Computed values

Compound	Symmetry	System	lab value	Functional	Remark	Ionisation energy [eV]
SbSeCl	-	two-dimensional crystal	-	r2SCAN	-	6.17
orthorhombic copper metagermanate	-	two-dimensional crystal, 2 layers thick	-	r2SCAN+D3(BJ)	not the ground state	6.86
In3Ga3SeTe5	Cm	sheet, 1 layer	-	PBEsol+D3(BJ)	doubtful	5.14
CuCaAs	#189	(10-10) surface plane, 11.7 Å thick	-	r2SCAN	-	2.33
CaOBr	#12	two-dimensional crystal, number of layers: 1	-	PBEsol	-	7.39
RbCl3	P-1	(100) surface, 11.0 Å film	-	HSE06	-	7.75
Pt4ZrS5Se5	#8	two-dimensional crystal, 2 layers thick	-	r2SCAN+D3(BJ)	doubtful	5.76
HgAg2GeSe2Te2	#42	(110) surface plane, 12.3 Å thick	-	PBEsol	doubtful: the cells may differ in a second way, such as a distortion that only some of them made, so their differences needn't come from the stated change	5.46
AuYSrSe3	#11	(010) surface plane, 8.2 Å thick	-	HSE06	-	6.19
SnZrSe4	#11	two-dimensional crystal, number of layers: 1	-	optB86b-vdW	-	5.99
Zn3HgSe4	#156	(11-20) surface plane, 10.1 Å thick	-	LDA	-	5.74
InSbSe3	#62	(100) surface plane, 5.0 Å thick	-	HLE17	-	6.70
ZrTeS4	#12	two-dimensional crystal, 3 layers thick	-	r2SCAN+D3(BJ)	-	6.03
magnesia	#186	(11-20) surface plane, 4.9 Å thick	MgO (Fm-3m): ionisation energy 6.7 eV (MIES)	r2SCAN	-	5.54
Bi2SSeI2	#6	two-dimensional crystal, number of layers: 1	-	rVV10	doubtful	6.22
rubidium calcium trichloride	#140	(100) surface plane, 14.7 Å thick	-	HSE06	-	7.99
Ba2CN2Br2	C2/m	(010) surface, 4.6 Å film	-	HSEsol	-	5.79
MgCd4O5	I4/m	(001) surface, 9.2 Å film	-	PBEsol	-	4.93
Al4GaPAs4	#44	(010) surface plane, 10.0 Å thick	-	r2SCAN	-	5.59
MoSSe	-	two-dimensional crystal	-	HISS	doubtful	6.73
Zn2Cd2Se3Te	#160	(11-20) surface plane, 8.4 Å thick	-	PBEsol	-	5.53
Al2Ge2O7	#15	(001) surface plane, 13.7 Å thick	-	r2SCAN	-	8.21
CdZn2SSe2	I-4m2	(100) surface, 6.0 Å film	-	PBEsol	-	5.56
trimagnesium dibismuthide	#167	(0001) surface plane, 11.5 Å thick	-	HSE06	-	5.42
TiHf2S5Se	#8	two-dimensional crystal, 3 layers thick	-	rVV10	-	6.11
CuCaSb	#194	(11-20) surface plane, 4.4 Å thick	-	r2SCAN	-	4.27
CsGaH4	Pnma	(100) surface, 9.9 Å film	-	r2SCAN	-	6.32
TlLuPo2	#166	(11-20) surface plane, 4.4 Å thick	-	HSE06	-	5.55
PtZrSe4	#12	two-dimensional crystal, 2 layers thick	-	r2SCAN+rVV10+SOC	-	5.47
InGaAs2	#26	(110) surface plane, 3.6 Å thick	-	PBEsol	-	5.21
Pt3VS2Se6	-	two-dimensional crystal	-	r2SCAN	-	5.50
HfBaSe3	#63	(001) surface plane, 7.8 Å thick	-	HISS	-	5.17